Simulation summary

Crystal	Space group	Theory	Theoretical direct gap E_g,dir [eV]
Be2MgHgSe4	I-4	WC	1.651